Simulation summary

## otherwise Cl-covered Ge(001)-2×1, reaction SbH3(g) → SbH2* + H* (dissociative adsorption) at the two atoms of one dimer (bare Ge and bare Ge), 2.56 nm² cell
r2SCAN+rVV10 results
remark: this method missed its lab check on barriers
activation barrier (from the adsorbed state): 0.72 eV
transition-state energy (relative to the separated reactants): -0.57 eV
reverse barrier: 1.62 eV

## SiO$_{2}$(101) surface in the α-cristobalite phase with a silanol number of 4.9 OH/nm² (single silanols), etch step (*CH2)Si(CH3)3 + HCl(g) → *CH3 + SiCl(CH3)3(g) (HCl breaking the last Si-C back bond), computational cell spanning 1.63 nm² in the surface plane
HSE06-D3(BJ)//r2SCAN+rVV10 with a ωB97M-V cluster correction results
remark: r2SCAN+rVV10 missed its lab check on barriers
activation barrier (from the adsorbed state): 1.11 eV
transition-state energy (relative to the separated reactants): 0.78 eV
reverse barrier (from the adsorbed products): 2.24 eV
overall barrier (largest rise from any state to a later one, desorption included): 1.11 eV

## β-Si3N4(0001) with 6.0 NH2 and 6.0 NH per nm², reaction N-Zr(C5H5)(NMe2)2* + N2H4 → N-Zr(C5H5)(NMe2)(NHNH2)* + HNMe2 (co-reactant's ligand exchange; following N-H* + ZrCp(NMe2)3 → N-Zr(C5H5)(NMe2)2* + HNMe2; the grafted Zr is bonded to one NH of the surface), 1.50 nm² cell
r2SCAN+rVV10 results
remark: this method missed its lab check on barriers
activation barrier (from the adsorbed state): 0.82 eV
transition-state energy (relative to the separated reactants): 0.28 eV
reverse barrier (from the adsorbed products): 0.44 eV
overall barrier (largest rise from any state to a later one, desorption included): 0.82 eV

## otherwise clean Si(001)-2×1 with rebonded SB steps, reaction Br* + H* → HBr(g) (recombinative desorption) at the two atoms of the upper terrace's last dimer (Si-Br and Si-H), 4.73 nm² cell
HSE06-D3(BJ)//r2SCAN+rVV10 results
remark: r2SCAN+rVV10 missed its lab check on barriers; a lower path may exist; no saddle was found; other bonds change too; the steps were kept buckled, though a level form with spins is lower in some methods
activation barrier: 2.89 eV